First-principles data

| compound | space group | theory | bulk modulus [GPa] |
|---|---|---|---|
| HfRu2Ir2Ga3 | I-42d | r2SCAN+rVV10 | 243 |
| monoclinic Ni7O10 | #10 | r2SCAN+U | 121 |
| TlAuS | P42/nmc | DFT-r2SCAN | 18 |
| tetragonal Li4MoO5 | #79 | r2SCAN+U | 75 |
| rhombohedral AlB2CrO6 | #148 | r2SCAN+U | 221 |
| cubic Co5Li3Mn4Sb4 | #215 | DFT-r2SCAN | 105 |
| TcRuSi | I4mm | DFT-PBEsol | 296 |
| rhombohedral Cu4Ga3Ge | #146 | DFT-r2SCAN | 110 |
| tetragonal Co16Lu5Zr3 | #115 | DFT-r2SCAN | 132 |
| rhombohedral nickel(II) stannate (NiSnO3) | #148 | r2SCAN+rVV10 | 190 |
| hexagonal Ge4SeTe3 | #186 | r2SCAN+rVV10 | 29 |
| tetragonal AgBa4HgSbSi | #123 | r2SCAN+rVV10 | 33 |